Simulation summary

[r2SCAN + transition-state theory with r2SCAN vibrations] IrSi (Pnma), 0.2 at.% excess Si (remark: this method missed its lab check on diffusion in compounds; the perfect crystal would probably distort at 0 K; a lower path may exist; the crystal distorts easily, so it may depend on the cell; may not be converged with the cell's size): pre-exponential D0 for net mass transport of Ir along [010], non-tracer = 2e-07 cm²/s